Calculated properties

crystal & symmetry & case & functional & remark & result & experiment \\
\hline
Al2PSb & P3m1 & (11-20) surface, 18.4 Å film & HSE06@PBE & - & E$_{vac}$ − E$_{VBM}$ 4.9 eV & - \\
galena (PbS) & Fm-3m & (001) surface, 18.1 Å film & GGA-PBEsol & - & conduction band minimum below the vacuum level 3.5 eV & PbS (Fm-3m): electron affinity = 4.6 eV (300 K) \\
Hf$_{2}$CH & R-3m, no. 166 & C-site O (O$_{\mathrm{C}}$), 1 of 7 replaced & GGA-PBEsol & - & substitution energy -3.0 eV & - \\
SbNbSe$_{4}$ & P2/m, no. 10 & - & MACE-MPA-0 (machine-learned potential) & doubtful: it includes the strain energy of another functional's geometry & formation enthalpy -0.5 eV atom⁻¹ & - \\
Mg3F2Br4 & I4/mmm & (100) surface, 3.9 Å film & WC & - & E$_{vac}$ − E$_{VBM}$ 6.6 eV & - \\
Bi$_{2}$O$_{2}$Se (bismuth oxyselenide) & I4/mmm, no. 139 & - & PBE0 & - & calculated largest E$_{g}$ near the Fermi energy 1.821 eV; calculated electronic gap between occupied and empty levels 1.821 eV & - \\
ordered Cs$_{0.75}$Rb$_{0.25}$H & Pm-3m, no. 221 & - & GGA-PBEsol & - & crystal density 3.408 g/cm³; mean nearest-neighbour (NN) spacing 3.098 angstrom; lattice parameter along the a axis 6.196 angstrom; mean separation ⟨d⟩ between cesium and its 6 closest neighbors 3.098 angstrom; mean separation ⟨d⟩ between rubidium and its 6 closest neighbors 3.098 angstrom & - \\
Pb3CdTe4 & R-3m & (11-20) surface, 11.2 Å film & GGA-PBEsol & - & mean nearest-neighbour (NN) spacing 2.974 angstrom; extent of the slab's atomic coordinates along the surface normal 9.203 angstrom; separation of the closest pair of atoms 2.769 angstrom & - \\